DFT results

| Formula | Symmetry | Case | Functional | Remark | Result |
|---|---|---|---|---|---|
| HfZrO4 | Pc | Sr on Hf's site next to Sr on Hf's site, an ordered alloy, in its lowest form at each charge | DD-r2SCAN | not checked against measurements | relaxation volume (charge state -2, electron reservoir at the VBM) 27.1 Å3; charge-state -2 relaxation volume, Fermi level pinned to the conduction band edge 22.8 Å3; slope of defect formation energy vs. (001) biaxial tensile strain, charge state -2, Fermi level at VBM -476 meV/%; linear coefficient of E_f(ε) for uniaxial stress in the [100] direction, ε > 0 in tension, charge state -2, εF at the VBM -142 meV/% |
| monoclinic HfO2 | - | complex formed by an In-for-Hf substitution and a C-for-O substitution, ground-state configuration in each charge state | HSE06 | not checked against measurements | relaxation volume in charge state 0 7.2 Å3 |
| corundum (Al2O3) | - | complex formed by a Zn-for-Al substitution and a Hf-for-Al substitution, ground-state configuration in each charge state | r2SCAN | not checked against measurements | relaxation volume (charge state +1, electron reservoir at the VBM) 14.8 Å3; charge-state +1 relaxation volume, Fermi level pinned to the conduction band edge 22.7 Å3 |
| wurtzite GaN | - | complex formed by a Be-for-Ga substitution and an As-for-N substitution, ground-state configuration in each charge state | r2SCAN | not checked against measurements | relaxation volume in charge state 0 8.7 Å3; biaxial strain coefficient of the formation energy, (001) plane, tensile strain positive, charge state q = 0 -140 meV/%; rate of change of the formation energy with uniaxial-stress tensile strain along [100], q = 0, lowest value over orientations -60 meV/%; dE_f/dε for uniaxial stress ∥ [100] (ε > 0 in tension, q = 0, max. over orientations) -41 meV/% |